{"formula": "AgIn2", "sg": "Fm-3m", "xc": "r2SCAN", "Bader volume averaged over Ag sites [Å3]": 22.6, "Bader volume averaged over In sites [Å3]": 24.9}
{"formula": "CoAl2S4", "sg": "Fd-3m", "xc": "r2SCAN", "Vzz at the Co nucleus [×10²¹ V/m²]": 0.128, "Co-site field-gradient asymmetry parameter": 0.13, "modulus of the cobalt nuclear quadrupole coupling e²Qq/h [MHz]": 1.30, "max. NQR freq. (Co) [MHz]": 0.279, "Vzz at the Al nucleus [×10²¹ V/m²]": -0.152, "Al-site field-gradient asymmetry parameter": 0.15}
{"formula": "Y3Cu2Au", "sg": "P-3m1", "xc": "r2SCAN", "V/N [Å³/atom]": 21.6}
{"formula": "YPtSi", "sg": "P-6m2", "xc": "r2SCAN", "bandgap calculated with spin–orbit coupling (SOC) [eV]": 0.00}
{"formula": "RbNiRhF6", "sg": "P312", "xc": "r²SCAN+U shifted to the HSE06 gap", "direct absorption edge (α = 1 μm⁻¹) [eV]": 4.69, "calculated absorption onset relative to the band gap [eV]": 0.04, "direct absorption edge (α = 10 μm⁻¹) [eV]": 6.39, "direct optical absorption coefficient α at λ = 589 nm [per μm]": 0.00, "ideal solar cell efficiency for a 0.5 μm thick absorber with direct absorption only [%]": 0.0}
{"formula": "NiZn3", "sg": "I4/mmm", "xc": "r2SCAN", "small-sphere absorption in water over the 400–700 nm range [μm²/μm³]": 14, "small-sphere absorption in water over the 700–1350 nm range [μm²/μm³]": 6.4}
{"formula": "BaPt2In", "sg": "P6_3/mmc", "xc": "r2SCAN", "CIELAB lightness": 77, "a* coordinate in CIELAB color space": -2, "b* coordinate in CIELAB colour space": 13, "C*ab": 13}
{"formula": "LiPaNS", "sg": "R-3m", "xc": "r²SCAN shifted to the HSE06 gap", "n(E ⊥ c) at 589 nm": 2.22, "refractive index along the c axis at 589 nm": 2.26}